Computed values

Compound  Space group  Case  Method  Remark  Result
Hf2SSe5Ti  P3m1  +1.5% equibiaxial strain in (0001), other strain components zero  HSE06+D3  -  average nearest-neighbor distance 2.607 angstrom; shortest center-to-vertex distance in the Se coordination polyhedron 2.582 angstrom; d_max from Se to its first coordination shell 2.667 angstrom
Ta-Rh compound Ta4Rh  I4/m  (001) plane strained biaxially by +1.5%  r²SCAN  -  strain along the (001) plane normal -1.609 %
yttrium lead carbide Y3PbC  Pm-3m  (110) plane strained biaxially by +0.8%  r²SCAN  -  calculated E_g 0.00 eV
Sc-Pd-Al compound ScPd5Al4  P4/mmm  -  PET-OMat-S (machine-learned potential)  without LO-TO splitting  highest optical phonon frequency at Γ 305 cm^-1
barium tin zirconium oxide BaSnZr2O6  Amm2  -  GGA-PBEsol  -  electron band mass 0.68 m₀
C3H5Cl5NNb  Pna21  -  r2SCAN+D3(BJ)  -  formation enthalpy -0.71 eV/atom
W5Ta4Co  P4/mmm  -  GGA-PBEsol  -  theoretical density 17.80 g/cm³; average nearest-neighbor distance 2.724 angstrom; unit-cell parameter a 3.192 angstrom; c lattice constant 15.58 angstrom; mean radius of the first coordination shell around the tungsten site 2.742 angstrom
ScPO4  Cmcm  -  SevenNet-l3i5+D3(BJ) (machine-learned potential)  without LO-TO splitting  highest optical phonon frequency at Γ 1126 cm^-1